Computed values

Compound, Space group, System, Functional, Remark, Formation enthalpy [eV per atom]
BaAg₂GeSSe₃, P1, -, DFT-HSE06, -, -0.86
RhSnS, P2₁/c, -, MS-PBEl, doubtful: it includes the strain energy of another functional's geometry, -0.50
SrPt₂SiGe, I4mm, -, DFT-r2SCAN, -, -0.85
Ti₇P₃, P6₃mc, -, DFT-PBEsol, -, -1.01
VMoB₃, Amm2, "Amm2 site ordering, fraction of unlike pairs = 39%", DFT-PBEsol, -, -0.64
ScTlS₂O₈, P-3m1, -, DFT-PBEsol, -, -1.96
Bi₂SnTeSe₄, P1, -, DFT (LDA), doubtful: it includes the strain energy of another functional's geometry, -0.12
Sc₆In₂N, Fm-3m, -, DFT-HSE06, doubtful: it includes the strain energy of another functional's geometry, -0.81
BaCoO₂, Cmme, -, DFT-r2SCAN, doubtful: it includes the strain energy of another functional's geometry, -1.99
Cu₃Pb₃Se₅Te, P3m1, -, DFT-PBEsol, -, -0.19
Zr₃Ti₂VPd₂, C2, -, DFT-r2SCAN, -, -0.25
CuAg2PCl6, R3, -, SevenNet-0+D3(BJ) (machine-learned potential), -, -0.58